Calculations on NaPb2PuBr8 (P-1) with r²SCAN+rVV10 yield a convex hull distance ΔE_hull of 46 meV/atom, an energy of cohesion of 3.34 eV per atom, a D_calc of 5.30 g/cm³ and a ΔEf with SOC of -1.369 eV per atom.